MgZn₃Sn₂O₈ [#12], point defect N(O) (next to 1 Mg, 2 Sn and 1 Zn), substituted fraction x = 1/16 by BEEF-vdW (remark: doubtful: it includes the strain energy of another functional's geometry) -> substitution energy 4.86 eV